First-principles data

[transition-state theory on HSE06-D3(BJ)//r2SCAN+rVV10 with a ωB97M-V cluster correction] Ge(111) with one H atom bonded to every first-layer Ge atom, reaction Ge-H* + TiCl4 → Ge-TiCl3* + HCl (ligand exchange on a hydrogen-ended surface), 1.25 nm² surface cell (remark: not checked against measurements): log10 r (r in s⁻¹ per free site), from the gas phase at 1 Torr and 100 °C = -16.9, log10 r (r in s⁻¹ per free site), from the gas phase at 1 Torr and 200 °C = -13.0, log10 r (r in s⁻¹ per free site), from the gas phase at 1 Torr and 300 °C = -10.4, log10 r (r in s⁻¹ per free site), from the gas phase at 1 Torr and 400 °C = -8.5, log10[k(100 °C)/s⁻¹], starting from the adsorbed state = -11.1, log10[k(200 °C)/s⁻¹], starting from the adsorbed state = -6.1
[transition-state theory on rev-vdW-DF2//r2SCAN+rVV10] α-cristobalite SiO2(101) slab with 4.9 single Si–OH groups per square nanometer of surface, reaction O-H* + BF3 → O-BF2* + HF (first ligand exchange), 1.63 nm² supercell (remark: r2SCAN+rVV10 missed its lab check on barriers): log10 of the barrier-crossing rate in s⁻¹ per vacant site from the gas phase at 100 °C and 1 Torr = 0.0, log10 of the barrier-crossing rate in s⁻¹ per vacant site from the gas phase at 200 °C and 1 Torr = 0.1, log10 of the barrier-crossing rate in s⁻¹ per vacant site from the gas phase at 300 °C and 1 Torr = 0.2, log10 of the barrier-crossing rate in s⁻¹ per vacant site from the gas phase at 400 °C and 1 Torr = 0.2, base-10 log of the elementary-step rate constant, in s⁻¹, from the adsorbed initial state at 100 °C = 4.7, base-10 log of the elementary-step rate constant, in s⁻¹, from the adsorbed initial state at 200 °C = 6.3
[transition-state theory on HSE06-D3(BJ)//r2SCAN+rVV10 with a ωB97M-V cluster correction] Si(100)-(2×1), with one Cl on each dimer atom, etch step Cl2(g) → Cl (held as an anion, near the surface but with no covalent bond to it) + Cl (on the site's own Si and its neighbour Si), with the surface's Si-Si parted (the first reaction of Cl2 near the Si-Ge back bond of (*Ge)(*Si)(*SiCl)SiCl; Ge in place of one of the site's Si neighbours), 1.18 nm² cell (remark: r2SCAN+rVV10 missed its lab check on barriers; another bond may react more easily): log₁₀ of the barrier-crossing rate (s⁻¹ per free site) from the gas phase at 25 °C and 1 Torr = -13.0, log₁₀ of the barrier-crossing rate (s⁻¹ per free site) from the gas phase at 250 °C and 1 Torr = -6.3, log₁₀ of the barrier-crossing rate (s⁻¹ per free site) from the gas phase at 600 °C and 1 Torr = -2.7, log base 10 of the per-second reaction rate constant of the adsorbed species at 25 °C = -5.5, log base 10 of the per-second reaction rate constant of the adsorbed species at 250 °C = 1.9